Simulation summary

| compound | symmetry | case | theory | remark | result |
|---|---|---|---|---|---|
| Ti2CoCuAl4 | R-3m, No. 166 | - | SG4 | - | density of states within about 0.4 eV of the Fermi energy 0.834 states/eV per atom |
| MoAl4 | Cm | Bi substituting for Al (site 1 of 7), 4.17% Bi | r2SCAN | - | density of states within about 0.4 eV of the Fermi energy 0.194 states/eV per atom |
| pentaniobium trisilicide | P63/mcm, No. 193 | substitutional tungsten impurity at the silicon site (W_Si), doped with 16.7% tungsten | HISS | - | density of states within about 0.4 eV of the Fermi energy 0.479 states/eV per atom |
| Mg8Pt4Pd2ZnIn | P2/m, No. 10 | - | AM05 | - | density of states within about 0.4 eV of the Fermi energy 0.314 states/eV per atom |
| Sc4BiTe2Se | P2/m | Cl substituting for Se, 1 in 4 | LDA | - | density of states within about 0.4 eV of the Fermi energy 0.602 states/eV per atom |
| ZrTi3N4 | I4/mmm, No. 139 | substitutional oxygen impurity at the nitrogen site (O_N) (next to 4 Ti and 2 Zr), 1/16 substitution | LDA | - | density of states within about 0.4 eV of the Fermi energy 0.442 states/eV per atom |
| Ga5AlN3As3 | P3m1, No. 156 | substitutional tin impurity at the gallium site (Sn_Ga) (site 5 of 5), 1/15 substitution | LAK | - | density of states within about 0.4 eV of the Fermi energy 0.079 states/eV per atom |
| Zr3Nb2Sn3 | P63/mcm | Cd substituting for Sn, 1 in 12 | HSE06 | - | density of states within about 0.4 eV of the Fermi energy 0.489 states/eV per atom |
| GeCu2O4 | Fddd, No. 70 | substitutional tellurium impurity at the germanium site (Te_Ge), 1/4 substitution | BEEF-vdW | not the ground state | density of states within about 0.4 eV of the Fermi energy 0.316 states/eV per atom; spin polarization near EF -9.11 %; total spin magnetic moment of the cell 6.099 Bohr magnetons; largest on-site spin moment 0.534 Bohr magnetons |
| ScZrFeGe2 | C2/m, No. 12 | - | MS0 | - | density of states within about 0.4 eV of the Fermi energy 0.634 states/eV per atom |
| NbPtSi | Pnma | Co substituting for Pt, 25% Co | HSE06 | - | density of states within about 0.4 eV of the Fermi energy 0.371 states/eV per atom |
| La4BiTe7 | P-4m2 | neutral Te vacancy (site 1 of 5), 24-atom cell | N12 | - | density of states within about 0.4 eV of the Fermi energy 0.371 states/eV per atom |
| Mn2CoSn | F-43m | Ni substituting for Mn (next to 4 Co and 4 Mn), 1 in 16 | HSE03 | - | density of states within about 0.4 eV of the Fermi energy 0.266 states/eV per atom; spin polarization near EF 1.07 %; total spin magnetic moment of the cell 68.71 Bohr magnetons; largest on-site spin moment 3.920 Bohr magnetons |
| HfZr2TiN4 | P3m1, No. 156 | neutral hafnium-on-titanium antisite (Hf_Ti), 32-atom host supercell | r2SCAN-L | - | density of states within about 0.4 eV of the Fermi energy 0.291 states/eV per atom |
| Y4AsSe3 | Cmmm | - | WC | - | density of states within about 0.4 eV of the Fermi energy 0.431 states/eV per atom |
| PdTeI | P42/mmc, No. 131 | substitutional bromine impurity at the tellurium site (Br_Te), 1/8 substitution | optPBE-vdW | - | density of states within about 0.4 eV of the Fermi energy 0.491 states/eV per atom |
| D0c Pt3Al | - | substitutional tungsten impurity at the aluminum site (W_Al), 1/8 substitution | SOGGA11 | - | density of states within about 0.4 eV of the Fermi energy 0.481 states/eV per atom |
| Y4AsTe3 | Cmmm, No. 65 | substitutional phosphorus impurity at the arsenic site (P_As), 1/4 substitution | vdW-DF3-opt2 | - | density of states within about 0.4 eV of the Fermi energy 0.456 states/eV per atom |
| hP12-tungsten diboride | P63/mmc, No. 194 | substitutional iron impurity at the tungsten site (Fe_W), 1/16 substitution | r2SCAN+rVV10 | - | density of states within about 0.4 eV of the Fermi energy 0.260 states/eV per atom; spin polarization near EF -4.01 %; total spin magnetic moment of the cell 2.417 Bohr magnetons; largest on-site spin moment 2.480 Bohr magnetons |
| PdAgF4 | P21/c, No. 14 | - | r2SCAN-L | - | density of states within about 0.4 eV of the Fermi energy 0.402 states/eV per atom |
| Pd2Au7 | P-31m, No. 162 | substitutional indium impurity at the gold site (In_Au) (next to 6 Au and 6 Pd), 1/21 substitution | HSE06 | doubtful | density of states within about 0.4 eV of the Fermi energy 0.248 states/eV per atom |
| Y2CoPtC | P4/mmm, No. 123 | substitutional copper impurity at the cobalt site (Cu_Co), 1/6 substitution | r2SCAN | - | density of states within about 0.4 eV of the Fermi energy 0.455 states/eV per atom |
| Al5BN3As3 | P3m1 | - | optB88-vdW | - | density of states within about 0.4 eV of the Fermi energy 0.098 states/eV per atom |
| Y3GeC(100) surface | Cmcm, No. 63 | thickness t = 7.4 Å | r2SCAN | - | density of states within about 0.4 eV of the Fermi energy 0.497 states/eV per atom |
| V5Ga2Si | Fmmm | neutral Si vacancy, 32-atom cell | r2SCAN+SOC | - | density of states within about 0.4 eV of the Fermi energy 0.645 states/eV per atom |
| Ti6GaSi | P-6m2, No. 187 | substitutional aluminum impurity at the silicon site (Al_Si), 1/6 substitution | LDA | - | density of states within about 0.4 eV of the Fermi energy 1.018 states/eV per atom |
| Sc2V2GeSi | P4mm, No. 99 | neutral missing scandium atom (Va_Sc) (9-fold site), 24-atom host supercell | r2SCAN | - | density of states within about 0.4 eV of the Fermi energy 0.669 states/eV per atom; spin polarization near EF 8.58 %; largest on-site spin moment 0.132 Bohr magnetons |
| L12 TiRh3 | - | substitutional silver impurity at the rhodium site (Ag_Rh), 1/24 substitution | LDA | - | density of states within about 0.4 eV of the Fermi energy 0.891 states/eV per atom |
| FeAg3F7 | Cmmm, No. 65 | neutral missing fluorine atom (v_F) (4-fold site), 33-atom host supercell | PBEsol | not the ground state | density of states within about 0.4 eV of the Fermi energy 0.471 states/eV per atom; spin polarization near EF 34.28 %; total spin magnetic moment of the cell 13.02 Bohr magnetons; largest on-site spin moment 3.881 Bohr magnetons |
| YMn2Pd9 | P4/mmm, No. 123 | - | r2SCAN+rVV10 | not the ground state | density of states within about 0.4 eV of the Fermi energy 0.710 states/eV per atom; spin polarization near EF -12.73 %; largest on-site spin moment 4.265 Bohr magnetons |
| Sc6N5 | C2/m, No. 12 | neutral missing nitrogen atom (v_N) (site 1 of 3), 33-atom host supercell | LDA | - | density of states within about 0.4 eV of the Fermi energy 0.308 states/eV per atom |
| Pd2PtAgO6 | Cmmm, No. 65 | - | r2SCAN | - | density of states within about 0.4 eV of the Fermi energy 0.364 states/eV per atom; mixing energy relative to Pt3AgO6 and Pd3AgO6 in the Cmmm structure 9.775 meV per atom |